Task: estimate the r²SCAN result for Ba2SnTiO6 (space group P4/mmm) (started as Pmm2).
Answer: cell volume per atom 13.4 Å^3/atom

Q: What does GGA-PBE give for FeOsBi$_2$I$_2$ (space group P2/m) ((100) biaxial strain, ε = +3%)?
A: The magnetization M is 0.33 μB per atom.

Task: estimate the GGA-PBE result for YScGaN$_3$ (space group P3m1).
Answer: cell volume per atom 12.0 Å^3/atom

Q: What does LAK give for PdCoGaAl (space group P4mm)?
A: The density of electronic states g(E) within roughly 0.2 eV on either side of the Fermi level is 0.297 states/eV per atom, the average v$_F$ is 7.098 10⁵ m/s, the spin polarisation near the Fermi level is 2.02 % and the largest single-site spin moment (m$_{max}$) is 1.138 Bohr magnetons.

Q: What does GGA-PBEsol give for alpha-tantalum hemicarbide ((0001) biaxial strain, ε = -1.2%)?
A: The strain perpendicular to the (0001) plane is 0.707 %.

Task: estimate the GGA-PBEsol result for Sc$_2$AlN$_3$ (space group P-3m1) (+1.6% strain applied along the [0001] axis).
Answer: cell volume per atom 10.3 Å^3/atom

Q: What does GGA-PBE give for GeZr$_2$O$_6$ (space group P-3m1)?
A: The ΔH$_f$ is -2.55 eV per atom.

Task: estimate the rev-vdW-DF2 result for B$_6$N$_5$As (space group R32) (at a pressure of 3 GPa).
Answer: unit-cell parameter a 4.610 Å, length of lattice vector c 18.56 Å, ρ 3.059 g cm⁻³, mean nearest-neighbour distance 1.509 Å, minimum first-shell distance around As 1.817 Å and maximum distance from As to its first-shell neighbors 1.817 Å

Task: estimate the PET-OMat-S+D3(BJ) (machine-learned potential) result for Zr$_3$SiO$_8$ (space group P-43m).
Answer: cell volume per atom 10.6 Å^3/atom

Task: estimate the AM05 result for Zn$_2$SeTe (space group R-3m).
Answer: density of electronic states g(E) within roughly 0.2 eV on either side of the Fermi level 0.303 states/eV per atom and average v$_F$ 6.498 10⁵ m/s

Q: What does RPBE give for anti-CdI2-type dititanium oxide?
A: The density of electronic states g(E) within roughly 0.2 eV on either side of the Fermi level is 0.363 states/eV per atom and the average v$_F$ is 3.789 10⁵ m/s.

Task: estimate the GGA-PBEsol result for Co$_2$PtNi$_2$ (space group R-3m) ((0001) biaxial strain, ε = +1.6%).
Answer: magnetization M 1.03 μB per atom

Task: estimate the CHGNet 0.3.0 (machine-learned potential) result for InGaPSb (space group Pmm2) (remark: doubtful: it relaxed to a cell whose proportions differ from the given one's by over 8%; without LO-TO splitting).
Answer: top zone-centre optical mode 213 cm^-1

Task: estimate the GGA-PBEsol result for PtPdSe$_4$ (space group P2$_1$/c).
Answer: unit-cell parameter a 7.771 Å, unit-cell parameter b 5.734 Å, length of lattice vector c 5.864 Å, ρ 7.847 g cm⁻³, mean nearest-neighbour distance 2.421 Å and cell angle beta (conventional cell) 90.70 °

Q: What does LDA give for an atomically thin sheet of SiPH$_6$F (remark: doubtful)?
A: The electron affinity χ is 2.59 eV.

Q: What does PET-MAD-S 1.6 (machine-learned potential) give for a sheet of GeSb2S4 (+1% biaxial strain in its plane)?
A: The strain energy per atom is 0.919 meV per atom and the mean in-plane 2D stress (positive = tensile) is 0.777 N/m.

Q: What does revPBE give for Hf3ZrO8 (space group P-1) (remark: doubtful: it includes the strain energy of another functional's geometry)?
A: The E − E(Pmm2 ordering) is -0.081 meV per atom.

Task: estimate the GGA-PBE result for GePbCSn (space group Pmm2).
Answer: cell volume per atom 24.2 Å^3/atom

Task: estimate the HSE result for an atomically thin sheet of HfSSe (in the PtSSe lattice).
Answer: computed smallest valence-to-conduction band gap at the same k-point 1.299 eV

Q: What does r²SCAN+rVV10 give for SiGe (space group Cm)?
A: The hole conductivity effective mass (directional harmonic mean) is 0.155 mₑ.

Task: estimate the LDA result for TeMoO6 (space group P4mm) (remark: doubtful: the gap is so narrow that the bands may be inverted).
Answer: hole conductivity effective mass (directional harmonic mean) 1.483 mₑ

Task: estimate the LDA result for GaAl7P8 (space group Pm) (remark: doubtful: it includes the strain energy of another functional's geometry).
Answer: ΔH$_f$ -0.60 eV per atom

Q: What does GGA-PBEsol give for rhombohedral potassium niobate (space group R3m) (+1% strain applied along the [11-20] axis) (remark: doubtful)?
A: The hole conductivity effective mass (directional harmonic mean) is 1.641 mₑ.

Experimentally, unstrained ZnSe (F-43m) has an electronic permittivity of 5.7. Experimentally, unstrained ZnSe (phase not stated) has a refractive index of 2.39 (single crystal, at 10600 nm, cubic).
Task: estimate the GGA-PBEsol result for wurtzite zinc selenide ((0001) biaxial strain, ε = -1.5%) (remark: doubtful).
Answer: average ε$_∞$ 7.226 and n$_{avg}$ (long-wavelength limit, mean over directions) 2.688